According to MACE-MPA-0 (machine-learned potential), RuFe2ZnC (space group P4/mmm) (+1.2% uniaxial strain along [001]) has a mean atomic volume of 11.8 A^3/atom.
According to PBEsol, NiAs-type titanium monotelluride (remark: without LO-TO splitting) has a maximum zone-center phonon frequency (no LO-TO splitting) of 245 cm^-1.
At the optPBE-vdW level, CuAg2Sn4 (space group C2/m) shows a N(E) within ~0.2 eV of E_F of 0.368 states/eV per atom.
According to TM, Sr₃LaRuZnO₈ (space group Amm2, orthorhombic) (+1.6% (100) biaxial strain) has a net magnetic moment μ of 0.21 Bohr magnetons per atom.